According to r2SCAN meta-GGA, Mo→Rh substitution (Mo in place of Rh) at the Σ3 (112)[1-10] symmetric tilt GB in CsCl-structure RhAl (substitutional at the most compressed Rh site, one solute per 0.87 nm²) (remark: not checked against measurements) has an energy change on moving the solute from a substitutional site in bulk RhAl to the segregation site of 0.23 eV.
At the r2SCAN meta-GGA level, a Ga atom (bonded to 5 O; 2.16 Å from the defect) at an O vacancy holding one H (charge -1; as H on metal; the missing O was bonded to 3 Ga; nearest metals Ga at 1.7 Å, Ga at 1.9 Å, Ga at 2.2 Å, Ga at 2.7 Å and Ga at 3.2 Å) in amorphous Ga2O3 (remark: such values missed their lab check; a learned potential made the glass; metals trap two of the electrons, and in HSE06 such forms are almost never as stable as charge +1) shows a ⁷¹Ga quadrupole coupling C_Q (eQV_zz/h) of -17.2 MHz and an electric field gradient asymmetry parameter of 0.38.